Computed values

[a calculation of effective masses (r2SCAN on HSE06+D3's structure, without spin-orbit coupling)] ScInTe3 (space group Cmc21) (remark: or more): electron effective mass in the heaviest direction = 50 m₀